DFT results

Q: What does r2SCAN give for Li5OsO5 (space group C2/m)?
A: The energy above the ground-state hull is 0.0 meV atom⁻¹, the cohesive energy (E_coh) is 4.61 eV per atom, the density is 4.94 g/cm3 and the formation enthalpy with spin-orbit coupling is -1.866 eV per atom.

Task: estimate the r2SCAN result for PdAg5Zn6 (space group Immm).
Answer: N(EF) 0.25 per eV per atom

Q: What does r2SCAN give for HfIrPdZn (space group I-4m2)?
A: The plasma frequency ωp is 5.11 eV, the r.m.s. Fermi speed is 7.64 ×10⁵ m/s, the figure of merit ρ0λ is 14.6 ×10⁻¹⁶ Ω m², the minimum plasma energy ħω_p is 2.68 eV, the plasma frequency along the direction where it is highest is 8.00 eV and the ρλ along the most favorable axis is 6.11 ×10⁻¹⁶ Ω m².

Task: estimate the r2SCAN result for Ba4PdAu3 (space group Pmm2).
Answer: real part of the dielectric function at 633 nm -1.1 and imaginary dielectric function ε2(633 nm) 8.7

Q: What does r2SCAN give for Ta2Co3P (space group P6_3/mmc)?
A: The Bader volume averaged over Ta sites is 13.2 Å3, the Bader volume averaged over Co sites is 11.1 Å3 and the Bader volume averaged over P sites is 13.6 Å3.

Q: What does r2SCAN give for ordered VW0.5Mo0.5 (space group Fm-3m)?
A: The minimum V–Mo interatomic distance is 2.65 Å and the minimum V–W interatomic distance is 2.65 Å.

Q: What does r2SCAN give for Cu2MnSiSe4 (space group I-42m)?
A: The stiffness coefficient c11 is 91.0 GPa, the stiffness coefficient c12 is 61.3 GPa, the stiffness coefficient c13 is 55.8 GPa, the stiffness coefficient c33 is 86.4 GPa, the stiffness coefficient c44 is 34.3 GPa and the stiffness coefficient c66 is 36.2 GPa.

Q: What does r2SCAN give for Ca2RhPt3Si4 (space group P-4m2) (remark: metallic, and in good metals electrons carry most of the heat)?
A: The bulk-to-shear modulus ratio is 2.34, the longitudinal wave velocity is 5.15 km/s, the vt is 2.69 km/s, the mean sound speed is 3.01 km/s, the Debye characteristic temperature is 348 K and the κ_min is 0.89 W/m-K.

Q: What does r2SCAN give for Ca2PdAu3Al4 (space group P-4m2)?
A: The spectral position of the reflectivity minimum is 550 nm and the reflectance at the dip is 61 %.

Q: What does r2SCAN give for YPdF5 (space group P-1)?
A: The stiffness coefficient c45 is -17.7 GPa, the stiffness coefficient c46 is 0.6 GPa and the stiffness coefficient c56 is 1.4 GPa.

Q: What does r2SCAN give for Ba3Ni4Ga4 (space group I-43m)?
A: The plasma frequency ωp is 3.04 eV, the r.m.s. Fermi speed is 3.15 ×10⁵ m/s and the figure of merit ρ0λ is 18.4 ×10⁻¹⁶ Ω m².

Task: estimate the r2SCAN result for YCo3Ni2 (space group P6/mmm).
Answer: Js 0.82 T and spin polarization of the density of states at the Fermi level -68 %